Simulation summary

## Pt3Hg2Se (space group I4/mmm, #139)
r²SCAN results
calculated band gap: 0.00 eV

## Pd4Ga3Sn (space group P21, #4)
GGA-PBEsol results
density: 10.12 g/cm³
energy above competing phases: 32 meV/atom
states at Fermi level: 0.21 per eV per atom

## Cs3VS4 (space group Pnma, #62)
r²SCAN results
density: 3.44 g/cm³
energy above competing phases: -112 meV/atom
cohesive energy: 3.76 eV/atom

## wolframite-type ScTaO4 (space group P2/c)
r²SCAN results
bulk modulus: 190 GPa

## Cr2RhO6 (space group P42/mnm)
r²SCAN results
calculated band gap: 0.00 eV

## Pb2SF2(001) (space group I4/mmm, #139)
r2SCAN+rVV10 results
remark: may be polar
surface energy: 1.45 J/m²

## PbIr2S4(210) (space group Fd-3m, #227)
r²SCAN results
remark: perhaps lowered by a distortion
surface energy: 0.56 J/m²

## LuIn3O6 (space group R32, #155)
r²SCAN results
volume: 13.0 Å³ per atom